YTi6Sn4 [R-3m], 119Sn nuclear gamma resonance (NGR) spectrum; r2SCAN; average Mössbauer isomer shift (IS) referenced to CaSnO3 or SnO2 1.70 mm/s
Pd3AuSn6 [R-3m], 119Sn nuclear gamma resonance (NGR) spectrum; r2SCAN; average Mössbauer isomer shift (IS) referenced to CaSnO3 or SnO2 2.18 mm/s
YCu2Sn2 [P21/m], 119Sn nuclear gamma resonance (NGR) spectrum; r2SCAN; average Mössbauer isomer shift (IS) referenced to CaSnO3 or SnO2 1.78 mm/s
Na2SrSn4 [C2/c], 119Sn nuclear gamma resonance (NGR) spectrum; r2SCAN; average Mössbauer isomer shift (IS) referenced to CaSnO3 or SnO2 2.32 mm/s
LaPdCuSn2 [P21/m], 119Sn Mössbauer spectrum; r2SCAN; average Mössbauer isomer shift (IS) referenced to CaSnO3 or SnO2 1.76 mm/s
Nb2V4Sn3C3 [C2/c], 119Sn nuclear gamma resonance (NGR) spectrum; r2SCAN; average Mössbauer isomer shift (IS) referenced to CaSnO3 or SnO2 1.98 mm/s
Ca5Sn3 [I4/mcm], 119Sn nuclear gamma resonance (NGR) spectrum; r2SCAN; average Mössbauer isomer shift (IS) referenced to CaSnO3 or SnO2 1.85 mm/s
YSn3Se6 [P21/m], 119Sn nuclear gamma resonance (NGR) spectrum; r²SCAN+rVV10; average Mössbauer isomer shift (IS) referenced to CaSnO3 or SnO2 2.65 mm/s
La2Cu4AgSn3 [P-4m2], 119Sn nuclear gamma resonance (NGR) spectrum; r2SCAN; average Mössbauer isomer shift (IS) referenced to CaSnO3 or SnO2 1.72 mm/s
CaAgSn2 [I4/mmm], 119Sn nuclear gamma resonance (NGR) spectrum; r2SCAN; average Mössbauer isomer shift (IS) referenced to CaSnO3 or SnO2 2.41 mm/s
TbZnSn2 [P4/nmm], 119Sn nuclear gamma resonance (NGR) spectrum; r2SCAN; average Mössbauer isomer shift (IS) referenced to CaSnO3 or SnO2 2.12 mm/s
Y2PdSn3 [Cm], 119Sn nuclear gamma resonance (NGR) spectrum; r2SCAN; average Mössbauer isomer shift (IS) referenced to CaSnO3 or SnO2 1.95 mm/s
MgIn4Sn3 [Immm], 119Sn Mössbauer spectrum; r2SCAN; average Mössbauer isomer shift (IS) referenced to CaSnO3 or SnO2 2.81 mm/s
Au4Sn5Bi [Immm], 119Sn Mössbauer spectrum; r2SCAN; average Mössbauer isomer shift (IS) referenced to CaSnO3 or SnO2 2.46 mm/s
Ti12PtSn3 [Pmmm], 119Sn nuclear gamma resonance (NGR) spectrum; r2SCAN; average Mössbauer isomer shift (IS) referenced to CaSnO3 or SnO2 1.52 mm/s
Ba2Pd3Sn4Bi [P-4m2], 119Sn nuclear gamma resonance (NGR) spectrum; r2SCAN; average Mössbauer isomer shift (IS) referenced to CaSnO3 or SnO2 2.11 mm/s
ScZrPd2Sn2 [R3m], 119Sn nuclear gamma resonance (NGR) spectrum; r2SCAN; average Mössbauer isomer shift (IS) referenced to CaSnO3 or SnO2 1.62 mm/s
NiPd3Sn6 [P21/c], 119Sn nuclear gamma resonance (NGR) spectrum; r2SCAN; average Mössbauer isomer shift (IS) referenced to CaSnO3 or SnO2 2.18 mm/s
Sn4BiSb [Pmmm], 119Sn nuclear gamma resonance (NGR) spectrum; r²SCAN+rVV10; average Mössbauer isomer shift (IS) referenced to CaSnO3 or SnO2 2.65 mm/s
CaPt2Sn2 [P4/nmm], 119Sn Mössbauer spectrum; r2SCAN; average Mössbauer isomer shift (IS) referenced to CaSnO3 or SnO2 1.62 mm/s
Sr3Rh2Sn7 [Cmmm], 119Sn nuclear gamma resonance (NGR) spectrum; r2SCAN; average Mössbauer isomer shift (IS) referenced to CaSnO3 or SnO2 2.16 mm/s
Sr2NiAuSn4 [Amm2], 119Sn nuclear gamma resonance (NGR) spectrum; r2SCAN; average Mössbauer isomer shift (IS) referenced to CaSnO3 or SnO2 1.97 mm/s
Cu6ZnFe2Sn3S12 [I-4], 119Sn nuclear gamma resonance (NGR) spectrum; r2SCAN; average Mössbauer isomer shift (IS) referenced to CaSnO3 or SnO2 1.74 mm/s
HoFe6Sn6 [Immm], 119Sn nuclear gamma resonance (NGR) spectrum; r2SCAN; average Mössbauer isomer shift (IS) referenced to CaSnO3 or SnO2 1.77 mm/s
V12MnSn3 [Pmmm], 119Sn nuclear gamma resonance (NGR) spectrum; r2SCAN; average Mössbauer isomer shift (IS) referenced to CaSnO3 or SnO2 1.45 mm/s
Ba3Ag4Sn4 [Immm], 119Sn nuclear gamma resonance (NGR) spectrum; r2SCAN; average Mössbauer isomer shift (IS) referenced to CaSnO3 or SnO2 1.98 mm/s
BaZn2Sn2 [P4/nmm], 119Sn nuclear gamma resonance (NGR) spectrum; r2SCAN; average Mössbauer isomer shift (IS) referenced to CaSnO3 or SnO2 2.06 mm/s
Mn3FeSn2(PO4)6 [P1], 119Sn Mössbauer spectrum; r2SCAN; average Mössbauer isomer shift (IS) referenced to CaSnO3 or SnO2 0.01 mm/s
SrZnSn3 [I4mm], 119Sn Mössbauer spectrum; r2SCAN; average Mössbauer isomer shift (IS) referenced to CaSnO3 or SnO2 2.31 mm/s
Ba6In2Sn [Immm], 119Sn nuclear gamma resonance (NGR) spectrum; r2SCAN; average Mössbauer isomer shift (IS) referenced to CaSnO3 or SnO2 2.05 mm/s
Y4Zr2Sn3N3 [C2/c], 119Sn Mössbauer spectrum; r2SCAN; average Mössbauer isomer shift (IS) referenced to CaSnO3 or SnO2 2.09 mm/s
Ca2Ir2ZnSn3 [Cm], 119Sn nuclear gamma resonance (NGR) spectrum; r2SCAN; average Mössbauer isomer shift (IS) referenced to CaSnO3 or SnO2 1.75 mm/s